Simulation summary

| Compound | Symmetry | System | Theory | Energy of formation [eV] |
|---|---|---|---|---|
| rhombohedral Sc$_{4}$Pt$_{2}$AgZn | R$\bar{3}$m, #166 | neutral scandium-on-platinum antisite defect (Sc$_{\mathrm{Pt}}$), 32-atom cell, from the pure elements | r²SCAN+SOC | 3.57 |
| InGa5AsSb5 | P2 | neutral Ga vacancy (site 2 of 3), 24-atom cell, from the pure elements | MACE-MPA-0 (machine-learned potential) | 1.44 |